r2SCAN predicts that NiCu4Zn4 (I4/mmm) has a magnitude of C_Q(Cu) of 9.93 MHz, a maximum copper nuclear quadrupole resonance (NQR) frequency of 4.98 MHz, an electric field gradient (EFG) V_zz at zinc nuclei of 0.36 ×10²¹ V/m², a zinc electric field gradient (EFG) asymmetry parameter of 0.53, a magnitude of C_Q(Zn) of 1.05 MHz and a maximum zinc nuclear quadrupole resonance (NQR) frequency of 0.300 MHz. r2SCAN predicts that AlGaBaO4 (C2) has a magnitude of C_Q(Ga) of 13.2 MHz, a maximum gallium nuclear quadrupole resonance (NQR) frequency of 7.28 MHz, an electric field gradient (EFG) V_zz at aluminum nuclei of 0.81 ×10²¹ V/m², an aluminum electric field gradient (EFG) asymmetry parameter of 0.19, a magnitude of C_Q(Al) of 2.86 MHz and a maximum aluminum nuclear quadrupole resonance (NQR) frequency of 0.852 MHz.